WMoBaK2O8 (R3m) | GGA-PBEsol (remark: doubtful: the cell and its end members may not have kept one structure) | alloy formation enthalpy from the R-3m parent compounds K2BaMo2O8 and K2BaW2O8: 0.108 meV/atom